formula; space group; case; method; surface energy [J/m2]
tetraphosphorus heptoxide (P₄O₇); P2₁/c; (021)-oriented surface; r²SCAN+rVV10; 0.17